C15 Co2Gd | r2SCAN | ρ 9.74 g/cm³ | decomposition energy (negative if stable) 8 meV/atom | cohesive energy of the solid 4.57 eV/atom | electronic density of states at the Fermi level N(EF) 1.01 per eV per atom [experimental value: density 9.6 g/cm³]
hexagonal OsW (space group P-6m2, No. 187) | r2SCAN | E_f 0.14 eV/atom
rhombohedral Hf2LuCaN4 (space group R-3m, No. 166) | r2SCAN | ρ 10.33 g/cm³ | decomposition energy (negative if stable) -14 meV/atom | cohesive energy of the solid 6.72 eV/atom | electronic density of states at the Fermi level N(EF) 0.15 per eV per atom
Zr2PTe2 (space group R-3m) | r2SCAN+D4, from the optical spectrum | plasma frequency of the Drude term 3.57 eV